When a Ga dangling bond (backed by two As and one O) near the interface of Al2O3 on cation-terminated In0.5Ga0.5As(001) (0.5 Å into the In0.5Ga0.5As from interface 1, the upper cation-terminated (001) face of In0.5Ga0.5As against Al2O3, total charge 0, reaction: among the atoms of Ga• + HCl, a step that breaks As-In, In-O, O-Al and Cl-H and forms In-O, In-Cl, Ga-H and Al-O) is calculated with LC-ωPBE + transition-state theory with a kT/h prefactor (remark: one path at one site in one model; a more direct path may be much lower; the reactants have a lower arrangement; not checked against measurements), the log10 k_f (k_f in s⁻¹, ZPE-corrected) at 125 °C is 9.4 and the log10 k_f (k_f in s⁻¹, ZPE-corrected) at 400 °C is 11.1.

We ran PBEsol on rescaled r2SCAN geometries on a Pᵢ center in Pt (Fm-3m, no. 225) (most stable site, P next to 6 Pt, P taken from PH3 with release of H2) (remark: not checked against measurements; run without spin, though r2SCAN would give the crystal moments) and found that its dissolution energy neglecting zero-point vibrations is 0.80 eV and its zero-point-corrected dissolution energy (zero-point term from r²SCAN) is 0.64 eV.

When the (Mg(Ti)–v(O)) defect complex in rutile TiO₂ (charge -1, spin 1/2, about C1 symmetry, nucleus: Ti with 6 O at 1.97 to 2.05 Å, with the most spin) is calculated with r2SCAN on HSE06 geometries (remark: not checked against measurements), the C_Q(⁴⁷Ti) is 13.2 MHz.

When an O atom (bonded to 2 Ga and 2 Zn at 1.88 to 2.11 Å) in a-GaZnO (Ga:Zn = 1:2) (defect-free, quenched sample 4) is calculated with r2SCAN with semicore states (remark: such values missed their lab check; a learned potential made the glass), the oxygen-17 quadrupolar coupling C_Q is -3.28 MHz.

We ran r2SCAN+rVV10 on MeOH adsorbed on bare amorphous HfO2 (coverage 0.84 per nm², reacted: split into CH3O (on Hf) and H (on O), 1 O-H bond opened) (remark: not checked against measurements; one small patch, and a learned potential made the glass; other products may be lower) and found that its energy change on reactive adsorption of the gas-phase molecule (negative if exothermic) is -2.34 eV.

When a surface Zr atom (bonded to 6 O, and to Cl of the adsorbate; 1.7 Å below the adsorbate-free surface's top heavy atom; one of 2 alike) beside intact adsorbed Si2Cl6 on ZrO₂(-111) (monoclinic, hydroxylated, bridging OH at 4.5 nm⁻²) (coverage 0.75 per nm²) is calculated with HSE06 ΔSCF on r2SCAN+rVV10 geometries (remark: its lab check passed, but had no case like this; partly dissociated, with a bond stretched by over 18%; its calibration, in a metal, may not carry over; a bond of the surface opens; less sure for a transition metal in a compound), the Zr 3d5/2 core ionization energy (relative to the vacuum level of the surface with no adsorbate, calibrated using one experimental peak) is 186.32 eV.

We ran ωB97M-V//r2SCAN+rVV10 on the ligand transfer Cl* + Htfac → tfac* + HCl (tfac = trifluoroacetylacetonate), which hands tfac to a top Mg atom (originally bonded to 5 Cl) on MgCl₂(10-14) surface (1.56 nm² cell) (remark: r2SCAN+rVV10 missed its lab check on barriers; a higher saddle may lie on the way; a lower path may exist; the saddle may be that of another motion) and found that its activation energy from the adsorbed state is 1.35 eV, its transition-state energy relative to the separated reactants is 0.21 eV and its reverse barrier height referenced to the adsorbed products is 0.09 eV.

When 2H-MoS₂ (P63/mmc) with 6.25% of the S atoms replaced by Se (2.3×10²¹ cm⁻³) (bulk layered crystal, periodic array of neutral dopants, at the undoped r2SCAN+rVV10 lattice, no spin-orbit coupling) is calculated with r2SCAN on r2SCAN+rVV10 geometries (remark: not checked against measurements), the calculated undoped host band gap is 1.030 eV and the calculated minimum filled-to-empty band gap E_gap of the doped material across the Brillouin-zone sampling points is 0.996 eV.

We ran rev-vdW-DF2 on an adlayer of CH on the Al-terminated (100) surface of NiAl (1.0 nm² cell) and found that its work function at a coverage of 1.0 per nm² is 4.09 eV, its mean Bader charge per adsorbate at 1.0 per nm² is -2.15 e, its work function at a coverage of 4.0 per nm² is 3.79 eV, its mean Bader charge per adsorbate at 4.0 per nm² is -2.15 e, its work function at a coverage of 8.0 per nm² is 3.67 eV and its mean Bader charge per adsorbate at 8.0 per nm² is -2.08 e.

We ran r2SCAN meta-GGA on O vacancy decorated with 2 H atoms near the amorphous HfO₂/amorphous Al₂O₃ interface (0.1 Å into the amorphous Al2O3 from interface 1) (remark: one site in one model; the passivant doesn't stay bonded at the defect; the defect moves or rebonds away from this site; a nearby site is lower; a lower state of another sort isn't counted; its depth differs with its charge; the same calculation in HSE06 missed its lab check) and found that its ε(+4/+2) − E_VBM, a-HfO₂ is 2.48 eV.

When the (B(Ge)–P(Ge)) defect complex in diamond-cubic Ge (at the measured lattice, charge 0, C3v symmetry, local vibrational mode: the 4th highest of 4) is calculated with r2SCAN meta-GGA, the ¹¹B→¹⁰B isotope shift of the harmonic frequency for the defect's B atom is 0.6 cm⁻¹.

We ran r2SCAN+rVV10 on the reaction Ge-S + NH3 → Ge-NH2 + H-S of one molecule with one Ge-S bond in vitreous GeS₂ (at one 2.21 Å bond picked as typical, with the attacked Ge bonded to 4 S, and the leaving S to 2 Ge at an angle of 99° to the bond) (remark: a learned potential made the glass) and found that its ΔZPE of the pre-reaction complex (vs. free molecule + bare glass) is 0.10 eV, its ZPE correction to the barrier measured from the separated reactants (free gas and empty glass) is -0.07 eV and its ΔE_ZPE for the reaction (starting from the free gas and the empty glass) is -0.01 eV.